According to AM05, Ba2ScO3 (Immm) has a DOS near E_F (about ±0.2 eV) of 0.135 states/eV per atom.

At the rVV10 level, Ga6Se5S (P3m1) (at 6 GPa) shows a theoretical direct band gap of 0.617 eV.

According to HISS, GaAuTe2 (I-42d, No. 122) (fixed AgGaTe2 cell) has a theoretical direct band gap of 0.525 eV.

At the EAM (force field) level, MoPt2Au2 (P-3m1) (+2% uniaxial strain along [1-100]) shows a strain energy of 1.761 meV/atom and a σ_uniaxial (tensile > 0) of 1.784 GPa.

At the r2SCAN meta-GGA level, In3AlAs2Sb2 (P3m1) (remark: doubtful) shows a lattice thermal conductivity in the c direction at 300 K of 6.763 W/(m K).

At the r2SCAN meta-GGA level, Sn2NiCuPd (P3m1, No. 156) shows a density of 8.976 g/cc, an average nearest-neighbour interatomic distance of 2.582 Å, a cell parameter a of 4.301 Å, a c-axis lattice parameter of 5.383 Å and an average nearest-neighbor distance at the 11-coordinate Cu site of 2.873 Å.

At the GGA-PBEsol level, Ba2Zn2SnAs (P-6m2) shows an elastic constant C33 of 55.97 GPa, an elastic constant C44 of 27.97 GPa, a direction-averaged Drude plasma frequency of 3.236 eV, a ħω_p,ab of 3.891 eV, an ω_p ∥ c of 1.069 eV and a product of resistivity and electron mean free path, averaged over directions of 18.66 10⁻¹⁶ Ω m².

According to GGA-PBEsol, SnSi6C2Ge5 (R3m) has a DOS near E_F (about ±0.4 eV) of 0.094 states/eV per atom, an arithmetic mean of the Voigt and Reuss shear moduli of 57.15 GPa, a Young's modulus (Voigt–Reuss–Hill average) of 141.8 GPa, an elastic constant C11 of 165.0 GPa, an elastic constant C12 of 55.52 GPa and an elastic constant C13 of 41.74 GPa.

At the HSE06 hybrid DFT level, BiZnTi (I4/mmm, No. 139) shows a mean atomic volume of 20.4 A^3/atom.

According to AM05, SnCd2LaGe (I4mm, No. 107) has a mean atomic volume of 24.2 A^3/atom.

At the mTASK level, ZnAgKS2 (P2/c, No. 13) (fixed KAgCdS2 cell) shows a theoretical band gap E_g of 4.04 eV.

According to r2SCAN meta-GGA, dicobalt carbide (Pnnm, No. 58) has a maximum distance from C to its first-shell neighbors of 1.884 Å.

At the GGA-PBEsol level, ScZnAsSe (R3m, No. 160) shows a harmonic average of the effective mass of holes over crystal directions of 1.489 m_e, an arithmetic mean of the Voigt and Reuss shear moduli of 11.84 GPa, a Young's modulus (Voigt–Reuss–Hill average) of 33.21 GPa, an elastic constant C11 of 73.96 GPa and an elastic constant C12 of 42.35 GPa.

According to HSE06 hybrid DFT, TlNi6Ta (P4/mmm, No. 123) has an enthalpy of formation of -0.09 eV atom⁻¹.

According to r2SCAN+rVV10, HfSi2O6 (Cm, No. 8) (remark: doubtful: it includes the strain energy of another functional's geometry) has an enthalpy of formation of -3.07 eV atom⁻¹.

At the r2SCAN meta-GGA level, BeCdO2 (I-42d) (at 6 GPa) shows a cell parameter a of 4.637 Å, a c-axis lattice parameter of 7.410 Å, a density of 6.397 g/cc, an average nearest-neighbour interatomic distance of 1.779 Å, a minimum first-shell coordination distance d_min of O of 1.638 Å and a maximum distance from O to its first-shell neighbors of 1.638 Å.

According to DFT-LDA, Nb3Ti (P4/nmm, No. 129) has a mean atomic volume of 16.7 A^3/atom.

According to HSE06 hybrid DFT, MoHfB4 (P6/mmm, No. 191) has a DOS near E_F (about ±0.2 eV) of 0.282 states/eV per atom.

According to GGA-PBEsol, Rh2Y2Mg (Immm, No. 71) (under 3 GPa) has a lowest q = 0 optical phonon frequency ν_opt (minus sign if imaginary) of 114.3 cm⁻¹.

According to HSE06 hybrid DFT, GaAu (P63/mmc, No. 194) has a theoretical band gap E_g of 0.00 eV. As measured, GaAu (B31, Pnma) has a band gap of 0 eV (a metal, no gap).

At the AM05 level, RhCuScSi2 (I-4m2, No. 119) shows a DOS near E_F (about ±0.2 eV) of 0.635 states/eV per atom.

At the HSE06 hybrid DFT level, AlScN2 (Pmn21, No. 31) shows a theoretical band gap E_g of 3.81 eV.

At the PET-OMat-S (machine-learned potential) level, CuNi7 (Fm-3m, No. 225) shows a mean atomic volume of 10.9 A^3/atom.

According to HSE06 hybrid DFT, AcRbTe2 (P63/mmc, No. 194) has a theoretical direct band gap of 2.993 eV.

At the optB88-vdW level, Be2LiNa3S4 (Cm, No. 8) shows a m_e* of 0.34 m_e.

At the GGA-PBEsol level, Hf2Mg2AsP3 (Pm, No. 6) shows an enthalpy of formation of -0.88 eV atom⁻¹.

At the optB88-vdW level, CuSrBaO2Se (I4/mmm, No. 139) ((001)-plane biaxial strain: +0.5%) shows a theoretical band gap E_g of 0.00 eV.

At the DFT-LDA level, rhombohedral BiBa2SbO6 shows an enthalpy of formation of -2.37 eV atom⁻¹.

At the HSE06 hybrid DFT level, silver aluminum diselenide (P3m1, No. 156) (+1% strain applied along the [1-100] axis) shows a cell parameter a of 3.745 Å, a c-axis lattice parameter of 7.131 Å, a density of 5.652 g/cc, an average nearest-neighbour interatomic distance of 2.546 Å, a minimum first-shell coordination distance d_min of Se of 2.515 Å and a maximum distance from Se to its first-shell neighbors of 2.819 Å. Measurements on unstrained AgAlSe2 (chalcopyrite, I-42d) find a density of 5.07 g/cm³ (X-ray).

According to HSE06 hybrid DFT, Au2SbTe (P-6m2, No. 187) has a DOS near E_F (about ±0.2 eV) of 0.409 states/eV per atom.

According to r2SCAN meta-GGA, tristrontium aluminate (I4/mmm, No. 139) ((001)-plane biaxial strain: +0.8%) has a strain energy of 1.477 meV/atom and an average in-plane normal stress (+ tensile, − compressive) of 2.509 GPa.

According to GGA-PBEsol, La3Cs3S3Te2Se (Cm, No. 8) has a mean atomic volume of 35.2 A^3/atom.